DFT results

| formula | space group | case | functional | conduction band minimum below the vacuum level [eV] | expt. |
|---|---|---|---|---|---|
| t-HfO₂ | - | (100) facet, film thickness 12.6 Å | DFT (PBE) | 1.92 | HfO2 (phase not stated): electron affinity = 2.7 eV |
| ZrO2 | P42/nmc | (100) surface, 7.2 Å film | HSE06@PBE | 1.71 | ZrO2 (phase not stated): electron affinity = 2.07 eV |
| lead fluoride PbF₂ | Fm3̄m | (111) facet, film thickness 10.4 Å | DFT (PBE) | 2.47 | - |
| calcium mercury fluoride CaHgF₄ | Cmmm | (100) facet, film thickness 10.9 Å | HSE06@PBE | 5.52 | - |